* monoclinic As2 Se3 [C2/m, monoclinic], gadolinium dopant on an arsenic site (Gd$_\text{As}$), at the 4i position with 6 Se nearest neighbours at 2.68 Å on average: r2SCAN+rVV10 (remark: this charge state isn't settled) Bader charge of the Gd atom in charge state -2 1.77 e
* BN [F-43m], Gd on B's site: r²SCAN Bader charge of the Gd atom in charge state 0 1.78 e